{"compound": "Y6SeO12", "space_group": "R-3", "system": "N on O's site, site 18f at 0.04 0.18 0.89", "method": "r2SCAN with HSE06 band edges", "N_unpaired (q = +1)": 2, "N_unpaired (q = 0)": 1, "N_unpaired (q = -1)": 0.00}
{"compound": "Sr2InNbO6", "space_group": "P21/c", "system": "F on O's site, site 4e at 0.26 0.73 0.46", "method": "r2SCAN with HSE06 band edges", "remark": "further charges may be stable", "N_unpaired (q = +1)": 0.00, "N_unpaired (q = 0)": 1}
{"compound": "C11H10Cu2I2N2S", "space_group": "P-1", "system": "I vacancy, site 2i at 0.4 0.23 0.56", "method": "r2SCAN+rVV10 with HSE06 band edges", "remark": "further charges may be stable", "N_unpaired (q = +1)": 0.00, "N_unpaired (q = 0)": 1}
{"compound": "wurtzite aluminium nitride", "space_group": "P63mc, No. 186", "system": "interstitial Cr (Cr(i))", "method": "r2SCAN with HSE06 band edges", "N_unpaired (q = +3)": 3, "N_unpaired (q = +2)": 2, "N_unpaired (q = +1)": 1, "N_unpaired (q = 0)": 0.00}
{"compound": "Tl3VSe4", "space_group": "I-43m, No. 217", "system": "substitutional F impurity at the Se site (F(Se))", "method": "r2SCAN+rVV10 with HSE06 band edges", "N_unpaired (q = +1)": 0.00, "N_unpaired (q = 0)": 1, "N_unpaired (q = -1)": 2}
{"compound": "trirutile magnesium bismuthate", "system": "substitutional Cr impurity at the Mg site (CrMg)", "method": "r2SCAN with HSE06 band edges", "remark": "further charges may be stable", "N_unpaired (q = +3)": 1, "N_unpaired (q = +2)": 2}
{"compound": "NH4Y(C2O4)(SO4)·H2O", "space_group": "P21/c, No. 14", "system": "substitutional F impurity at the O site (FO), Wyck. 4e, frac. coords [0.18, 0.08, 0.95]", "method": "r2SCAN+rVV10 with HSE06 band edges", "N_unpaired (q = +1)": 0.00, "N_unpaired (q = 0)": 1, "N_unpaired (q = -1)": 0.00}
{"compound": "AgInTeS", "space_group": "Cc, No. 9", "system": "In vacancy (VIn)", "method": "r2SCAN+rVV10 with HSE06 band edges", "remark": "further charges may be stable", "N_unpaired (q = +1)": 0.00, "N_unpaired (q = 0)": 1, "N_unpaired (q = -1)": 0.00, "N_unpaired (q = -2)": 1}
{"compound": "AgP15", "space_group": "P-1, No. 2", "system": "Ag vacancy (VAg)", "method": "r2SCAN+rVV10 with HSE06 band edges", "N_unpaired (q = 0)": 1, "N_unpaired (q = -1)": 0.00}
{"compound": "Cs2RbGe2Br7", "space_group": "C2/m", "system": "interstitial Ge", "method": "r2SCAN+rVV10 with HSE06 band edges", "remark": "further charges may be stable", "N_unpaired (q = +2)": 0.00, "N_unpaired (q = +1)": 1, "N_unpaired (q = 0)": 0.00}
{"compound": "Mg2Mo3O8", "space_group": "P63mc, No. 186", "system": "substitutional N impurity at the O site (NO), 2b site (1/3, 2/3, 0.82)", "method": "r2SCAN with HSE06 band edges", "N_unpaired (q = +1)": 0.00, "N_unpaired (q = 0)": 1, "N_unpaired (q = -1)": 0.00}
{"compound": "Ta2PdS6", "space_group": "C2/m, No. 12", "system": "antisite Pd on the Ta sublattice (PdTa)", "method": "r2SCAN+rVV10 with HSE06 band edges", "N_unpaired (q = 0)": 1, "N_unpaired (q = -1)": 0.00}